DFT results

compound	symmetry	theory	result
TeSeO<sub>4</sub>	P-4	HSE06	calculated band gap 4.24 eV
Pt<sub>2</sub>Au<sub>3</sub>Al<sub>10</sub>	Immm	r2SCAN, from the optical spectrum	plasma energy of the free electrons 7.31 eV
Tl<sub>4</sub>(BO<sub>3</sub>)Cl	Amm2	HSE06	calculated least direct gap 2.40 eV
ScRuSb	Pnma	r2SCAN	formation energy -0.76 eV/atom
Be<sub>8</sub>P<sub>2</sub>Se<sub>5</sub>	P4<sub>2</sub>/nmc	HSE06	calculated least direct gap 1.72 eV
SnSb2Te4	R-3m	r2SCAN+rVV10	calculated band gap 0.34 eV
erlichmanite (OsS<sub>2</sub>)	-	r2SCAN	electronic permittivity 14.64; lowest optical vibration at Γ 140 cm⁻¹; highest vibration at Γ, with the longitudinal shift 460 cm⁻¹; polar coupling factor 1/ε∞ − 1/ε0 0.0158
Zn<sub>2</sub>NbOCl<sub>6</sub>	C2/m	r2SCAN+rVV10	density 3.39 g/cm³; cohesive energy 3.77 eV/atom